OsB (space group P-6m2, No. 187) | DFT-PBEsol | formation energy: -0.3 eV per atom
paraelectric TaLiO$_3$ | DFT-HSE06 | calculated band gap: 4.8 eV [measured: TaLiO3 (R3c): band gap = 4.7 eV]
Hf$_2$YN$_3$ (space group I4/mmm, No. 139), (001) surface plane | DFT-r2SCAN | surface energy: 1.4 J/m²
Ti$_3$AlSi$_3$O$_{12}$N (space group R3, No. 146), (10-10) surface plane | DFT-r2SCAN | surface energy: 1.5 J/m²
SnInS$_2$ (space group R-3m, No. 166) | r²SCAN+rVV10 | net magnetic moment: 0.0 μB per atom
SnCdAgCs$_4$Sb (space group Cm, No. 8) | G₀W₀@r²SCAN | electrons' onset of fast impact ionisation by G0W0: 3.4 eV | holes' onset of fast impact ionisation by G0W0: 2.8 eV | lifetime of electrons 15 eV above the conduction bottom by G0W0: 0.58 fs | calculated band gap by G0W0, as the ionisation rates use it: 1.15 eV
BeMg$_2$Si$_3$P$_6$ (space group I-42d, No. 122) | DFT-r2SCAN | shear modulus: 45 GPa | Young's modulus: 116 GPa
RhNa$_4$H$_4$ (space group I4/m, No. 87) | DFT-r2SCAN | density: 2.72 g/cm³ | energy above competing phases: 49 meV/atom | cohesive energy: 2.38 eV/atom | states at Fermi level: 0.12 per eV per atom